First-principles data

compound & space group & system & theory & remark & result \\
\hline
ordered ZnS0.375Se0.5Te0.125 & #156 & - & r2SCAN & - & calculated widest gap near the Fermi level 0.822 eV; calculated gap between filled and empty levels 0.822 eV \\
orthorhombic PtSi & - & Zr_Pt, 1 in 16 & r2SCAN & - & lattice constant a 5.627 Å; lattice constant b 3.596 Å; lattice constant c 6.047 Å; mean distance from the doped site to its 10 nearest neighbours 2.767 Å; change in volume per atom 1.469 % \\
Mn & #225 & Cr_Mn, 1 in 27 & PBEsol & - & substitution energy 0.27 eV \\
stannite Cu2ZnGeS4 & - & vanadium at the Zn position, 1 in 4 & LDA & doubtful: it includes the strain energy of another functional's geometry & substitution energy 0.61 eV \\
MgPtAs & F-43m & (110) surface, 6.4 Å film & r2SCAN+SOC & - & work function 4.34 eV \\
Ba2 Ge1 Mg2 Pb1 & #74 & - & r2SCAN & - & formation energy -0.63 eV/atom \\
Co2 Ga1 Zn2 & #127 & - & r2SCAN & - & density of states within about 0.2 eV of the Fermi level 0.379 states/eV per atom; shear modulus (Hill average) 61.76 GPa; Young's modulus (Hill average) 162.5 GPa; elastic constant C11 234.4 GPa; elastic constant C12 148.3 GPa; elastic constant C13 98.87 GPa \\
FeZrBr6 & C2/m & Te substituting for Br (site 2 of 2), 1 in 24 & r2SCAN+rVV10 & - & net spin moment of the cell 1.001 μB \\
ZrPbO4 & I41md & - & r2SCAN+rVV10 & - & hole mass (harmonic mean over directions) 1.835 m_e \\
MoPd2Au2 & P-3m1 & (10-10) surface, 4.8 Å film & PBEsol & - & work function 4.96 eV \\
Al5 As4 In2 P3 & #160 & Si_P (next to 4 Al), 1 in 9 & AM05 & - & largest spin moment on one atom 0.092 μB \\
Mo1 Nb6 Ta1 & #63 & - & PET-OMAD-S (machine-learned potential) & - & volume 17.2 Å³/atom \\
(100)-oriented Ag2 Cl3 Rb1 surface & #71 & 8.5 Å film & SCAN+rVV10 & - & ionization potential 5.57 eV \\
(11-20)-oriented Li2 N2 U1 surface & #164 & 6.9 Å film & PBEsol & - & surface energy 1.33 J/m2 \\
Zr5C4 & R-3m & - & r2SCAN-L & - & density of states within about 0.2 eV of the Fermi level 0.434 states/eV per atom \\
(110)-oriented Al2 Ni1 Pt1 surface & #225 & 6.3 Å film & r2SCAN & - & density of states within about 0.2 eV of the Fermi level 0.410 states/eV per atom \\
AgCd2GaS4 & Pmn21 & Pb substituting for Ga, 1 in 4 & HSE06 & - & lattice constant a 8.263 Å; lattice constant b 7.048 Å; lattice constant c 6.701 Å; mean distance from the doped site to its 4 nearest neighbours 2.645 Å; change in volume per atom 3.030 % \\
Hf6 In2 Ru1 & #189 & Ag_In, 1 in 6 & r2SCAN & - & density of states within about 0.4 eV of the Fermi level 0.988 states/eV per atom \\
WMoSi2C4 & P3m1 & (11-20) surface, 6.2 Å film & r2SCAN & - & density of states within about 0.2 eV of the Fermi level 0.276 states/eV per atom \\
AlB2-type MgB2 & #191 & S_B, 1 in 48 & LDA & - & density of states within about 0.4 eV of the Fermi level 0.211 states/eV per atom \\
TlCuPSe3 & P21/c & Mg substituting for Tl, 1 in 8 & MACE-MPA-0 (machine-learned potential) & - & substitution energy -0.17 eV \\
(010)-oriented Ca1 Sr5 surface & #59 & 18.7 Å film & r2SCAN & - & work function 2.52 eV \\
(100)-oriented ordered Mg0.5Hg0.5Te surface & #31 & 9.2 Å film & r2SCAN+rVV10+SOC & doubtful: it includes the strain energy of another functional's geometry & surface energy 0.35 J/m2 \\
(010)-oriented Ag2 Ca1 F8 Ge1 surface & #65 & 11.4 Å film & MS-B86bl & - & ionization potential 6.09 eV \\
Cd3 S2 Se1 & #146 & Sb_Se (site 2 of 2), 1 in 4 & r2SCAN & - & net spin moment of the cell 1 μB; largest spin moment on one atom 0.252 μB \\
As1 Rh1 Ti1 & #62 & - & optPBE-vdW & doubtful: the average over energy may be far from the value at the Fermi level itself, and can even change the other way & density of states within about 0.4 eV of the Fermi level 0.484 states/eV per atom \\
Hf2PdCu2 & P4/mbm & (100) surface, 3.4 Å film & r2SCAN & doubtful & density of states within about 0.2 eV of the Fermi level 0.924 states/eV per atom \\
(11-20)-oriented Ba1 Co1 La2 surface & #164 & 8.1 Å film & HSE06 & - & calculated band gap 0.00 eV \\
(101)-oriented Al3 Ni2 Ru1 surface & #123 & 5.6 Å film & rMS-RPBEl & doubtful: it includes the strain energy of another functional's geometry & surface energy 2.58 J/m2 \\
Ba2 Ga3 Mg6 & #157 & - & TM & - & density of states within about 0.4 eV of the Fermi level 0.684 states/eV per atom \\
Al6 As1 P1 Sb4 & #1 & Si_P, 1 in 4 & HSE06 & - & calculated gap between filled and empty levels 0.000 eV \\
C1 Hf3 N3 Zr3 & #1 & - & vdW-DF-cx & - & density of states within about 0.4 eV of the Fermi level 0.563 states/eV per atom \\